DFT results

| Compound | Symmetry | Case | Functional | Remark | ΔE_sub [eV] |
|---|---|---|---|---|---|
| Sc₂InN₃ | P3̄m1, #164 | Hg on the In site, +3% (0001) biaxial strain ({111} of the parent cubic lattice), 1 out of 4 replaced | DFT (LDA) | - | 3.00 |
| Y₂BNBr₂ | - | O on the N site in a sheet, 1 out of 4 | PW91 | doubtful: it includes the strain energy of another functional's geometry | -2.30 |